Calculated properties

Formula, Space group, Case, Theory, Result
ScPtGa, P-6m2, "neutral Ga vacancy, 36-atom cell", r2SCAN meta-GGA, mean radial displacement of the defect's first coordination shell (positive outward) 0.001 Å
tetragonal Ca1 Co4 La1 P4, P4/mmm, "neutral lanthanum antisite on the cobalt site (LaCo), 40-atom cell", r2SCAN meta-GGA, mean radial displacement of the defect's first coordination shell (positive outward) 0.389 Å; greatest distance moved by any host atom 1.312 Å